Calculated properties

formula, theory, remark, log10 of the forward rate constant in s⁻¹ at 200 °C, log10 of the forward rate constant in s⁻¹ at 300 °C, log10 of the forward rate constant in s⁻¹ at 400 °C, "log10 of the reverse rate constant in s⁻¹ at 300 °C, per site at unit coverages"
breakdown of CCC already adsorbed on ruthenium (10-11) into C2* and adsorbed C, harmonic transition-state theory on optB88-vdW//rev-vdW-DF2, the same calculation in rev-vdW-DF2 missed its lab check on barriers, 4.3, 5.9, 7.0, 0.5